DFT results

At the PBEsol level, MgAg2GeS4 in I-42m, No. 121 shows a harmonic mean of the directional hole effective masses of 0.369 m_0. At the HSE06+D3 level, IrNO2F6 in Cmmm, No. 65 shows a theoretical band gap of 1.85 eV.